[rev-vdW-DF2 on r2SCAN+rVV10 geometries] single Ti atom on free-standing monolayer 1H-WS2 with a V_WS3 vacancy complex (one W and three neighbouring S, cut from the upper face) (remark: the same calculation in r2SCAN+rVV10 missed its lab check): binding energy (at its deepest site, against the free atom, positive if bound) = 7.36 eV, energy relative to the free atom (at the transition state for passing through) = -7.35 eV, energy relative to an adatom on the pristine sheet (at its deepest site) = -5.19 eV, energy relative to an adatom on the pristine sheet (at the transition state for passing through) = -5.19 eV
[ωB97M-V//ωB97X-D3(BJ)] vapor-phase conversion of HfI4 and AlH(CH3)2 into HfHI3 and Al(CH3)2I by exchange of ligands (remark: not checked against measurements): reaction enthalpy at 298 K = 24.2 kJ/mol, Gibbs energy of reaction at 100 °C and 1 bar = 15.3 kJ/mol, Gibbs energy of reaction at 200 °C and 1 bar = 12.2 kJ/mol, Gibbs energy of reaction at 300 °C and 1 bar = 9.0 kJ/mol, Gibbs energy of reaction at 400 °C and 1 bar = 5.8 kJ/mol
[r2SCAN] O interstitial defect in amorphous InGaZnO4, cooling rate = 3 K/ps, charge 0, as a peroxide ion, with O bonded to Ga at 1.89 Å, In at 2.19 Å, and O bonded to Zn at 1.96 Å, In at 2.25 Å, Ga at 2.33 Å (remark: a learned potential made the glass): O-O bond length = 1.496 Å, highest harmonic wavenumber of the defect's atoms, with the host held = 859 cm-1, mean Bader charge of that O = -0.71 e
[B2GP-PLYP-D3(BJ)//ωB97X-D3(BJ)] gas-phase dissociative electron attachment e⁻ + AlMe2Br → AlMeBr + CH3⁻ (remark: not checked against measurements): thermochemical threshold energy at 0 K = 3.48 eV